Computed values

Formula, Space group, System, Functional, Result
SnPd₄Mn₂Sb, R3̄m, "substitutional Bi impurity at the Sb site (BiSb), 1 in 4", DFT-r2SCAN, density of electronic states g(E) within roughly 0.4 eV on either side of the Fermi level 0.384 states/eV per atom; DOS spin polarization near E_F -8.13 %; cell spin magnetic moment 35.82 Bohr magnetons; maximum local spin moment 4.352 Bohr magnetons
PoHgSe2, C2/m, "sheet, 3 layers", HSEsol, computed E_g^dir 1.185 eV